Computed values

We ran ωB97X-D3(BJ) on gaseous MoFCl4⁻ (triplet, anion of: tetrachlorofluoromolybdenum) and found that its largest ∠Cl–Mo–F is 121 °.